clean a-Al₂O₃ slab, surface Al atom (bonded to 4 O; 2.4 Å below the adsorbate-free surface's top heavy atom) beside reacted TiCl4 (split into Cl3Ti (on Al and O) and Cl (on Al)), coverage 0.90 × 10¹⁴ cm⁻²
functional: r2SCAN on r2SCAN+rVV10 geometries
remark: one small patch, and a learned potential made the glass; other products may be lower
Bader effective charge of aluminum in the ground state: 2.48 e
Bader charge on core-ionised Al, counting the hole's positive charge: 2.94 e

gaseous IrO⁺, quintet, cation of: iridium monoxide
functional: PBE0-D3(BJ)//ωB97X-D3(BJ)
remark: the triplet is spin-contaminated, so the true gap may differ much
triplet–quintet electronic energy gap, E(triplet) − E(quintet): 0.32 eV

reaction MoCp2Cl2* + Al(CH3)3* → MoCp2Cl* + Al(CH3)3Cl* on Mo(110)
functional: harmonic transition-state theory on RPBE//rev-vdW-DF2
remark: the barrier may be far too high, as the path may not begin at the reactant's lowest pose; DFT didn't follow the whole path
log10 of the forward rate constant in s⁻¹ at 200 °C, per site at unit coverages: 3.3
log10 of the forward rate constant in s⁻¹ at 300 °C, per site at unit coverages: 4.9
log10 of the forward rate constant in s⁻¹ at 400 °C, per site at unit coverages: 6.0

silanol-terminated SiO₂(101) in the α-cristobalite structure, α_OH = 4.9 OH/nm² (single silanols only), reaction O-H* + Si2H6 → O-SiH3* + SiH4 (first ligand exchange), lateral cell area of 1.63 nm²
functional: ωB97M-V//r2SCAN+rVV10 with a CCSD(T) cluster correction
remark: r2SCAN+rVV10 missed its lab check on barriers; a lower path may exist
forward reaction barrier from the adsorbed state: 1.96 eV
energy of the transition state above the separated reactants: 1.57 eV
ΔE‡_rev (adsorbed products): 2.96 eV
E_a,overall incl. desorption (largest energy increase from any state to a later one): 1.96 eV

gas-phase reaction SbH2(NiPr2) → SbH2(NHiPr) + propene
functional: r2SCAN-D4//PBE0-D3(BJ)
remark: not checked against measurements
single-step barrier height in enthalpy at 298 K: 245.8 kJ/mol

the gas-phase ion-pair formation e⁻ + CHFBr2 → CFBr2⁺ + H⁻ + e⁻
functional: B2GP-PLYP-D3(BJ)//ωB97X-D3(BJ)
remark: not checked against measurements
0 K thermochemical threshold energy: 11.47 eV

the reaction Ru(cymene)(chd)* + O* → Ru(cymene)* + cyclo[CH(O)CH2CH2CHCHCH]* on Ru(0001), chd: 1,3-cyclohexadiene, cymene: p-cymene
functional: rev-vdW-DF2
remark: this method missed its lab check; the path may rise further; the barrier may be too low, as DFT didn't follow the whole path; only an estimate, as no saddle converged
activation barrier with respect to the separately adsorbed reactants: 2.96 eV

hydroxylated (-111) surface of monoclinic HfO₂ with 2.3 terminal and 2.3 bridging OH groups per nm², surface Hf atom (bonded to 6 O, and to N of the adsorbate; 1.6 Å below the adsorbate-free surface's top heavy atom) beside intact adsorbed (3-aminopropyl)triethoxysilane, coverage 0.76 × 10¹⁴ cm⁻²
functional: r2SCAN+rVV10
remark: partly dissociated, with a bond stretched by over 18%; a bond of the surface opens
minimum bond distance r_min(Hf–O): 2.05 Å
distance from Hf to its farthest bonded O neighbor: 2.22 Å
Hf–N bond length to the adsorbate: 2.35 Å

CH₃CCH* → CH₃CC* + H* on the Si-terminated CoSi₂(111) surface
functional: rev-vdW-DF2
remark: a much lower path may exist
d_TS(C-H), breaking bond: 1.45 Å
imaginary frequency of the transition state (magnitude, rigid slab): 1075 cm⁻¹
total net Bader charge of the adsorbed species in the TS geometry: -1.52 e
ZPE correction to E_a,fwd: -0.19 eV

InGaZnO₄ (amorphous, low density, 5.24 g/cm³), Ga atom (bonded to 4 O at 1.82 to 1.87 Å) (the 3rd highest in coupling of 3 such), no defects, quench #4
functional: LAK on r2SCAN geometries
remark: such values missed their lab check; a learned potential made the glass
⁷¹Ga QCC (C_Q): 12.7 MHz

wurtzite Al₀.₆₇Sc₀.₃₃N with substitutional Si (2.08% of cations) and substitutional C (2.08% of anions), fully relaxed, single Al₃₁Sc₁₆SiCN₄₇ SQS
functional: DFT (r2SCAN)
v_L along c at constant D: 8.86 km s⁻¹

bare TiN(100), reaction [C2H3O2]* + Mo(MeCp)(CO)2(NO) → [C2H3O2]Mo(MeCp)(CO)(NO)* + CO (Mo(MeCp)(CO)2(NO) = dicarbonyl(methylcyclopentadienyl)(nitrosyl)molybdenum) at a full inhibitor layer of acetic acid (bound by AcOH → C2H3O2* + ½ H2; 5.6 per nm²), 1.78 nm² cell
functional: optB88-vdW//r2SCAN+rVV10
remark: not checked against measurements; other bonds change too
reaction energy with the products still adsorbed, referenced to the separated reactants: 1.34 eV
overall energy change of reaction from isolated reactants to isolated products: 1.54 eV

Si(100)-2×1 with the dangling bond of every dimer atom saturated by one Cl, etch step (*O)(*Si)(*SiCl)SiCl + Cl2(g) → (*O)(*Si)SiCl2 + *SiCl2 (Cl2 breaking the Si-Si dimer bond; O inserted in one of its back bonds), 1.18 nm² slab model
functional: rev-vdW-DF2//r2SCAN+rVV10
remark: r2SCAN+rVV10 missed its lab check on barriers; a lower path may exist; the molecule's second half may instead land elsewhere or escape
E_a (reverse): 2.45 eV

TiN(001)/monoclinic HfO₂(010)/TiN(001) capacitor with excess oxygen (3.7 atoms/nm²), N atom (bonded to 5 Ti at 1.98 to 2.35 Å; 2.5 Å from the defect's centre; in the electrode's outer plane) at interstitial N (1.7 Å into the monoclinic HfO2(010) from the electrode's outer plane) in a stack
functional: DFT (r2SCAN)
remark: one small model of the interface; includes a wider rearrangement of the stack
Bader atomic charge Q_B(N) in the electronic ground state: -1.61 e

Σ17 (530)[001] symmetric tilt grain boundary in C11b MoSi2
functional: DFT-PBEsol
remark: not checked against measurements
work of separation (W_sep): 3.56 J m-2

coherent epitaxial GaP film on Si(001), Ga atom (bonded to 4 P at 2.36 Å; 8.2 Å into the GaP from the interface) in a stack
functional: hybrid DFT (HSE06)
remark: one small model of the interface
Ga IAO charge (ground state): 0.13 e